Computed values

Formula; Symmetry; Method; Mean distance from In to its 4 nearest neighbours [Å]; Mean distance from Al to its 4 nearest neighbours [Å]
monoclinic Al3InAsSb3; Cm; r2SCAN meta-GGA; 2.774; 2.628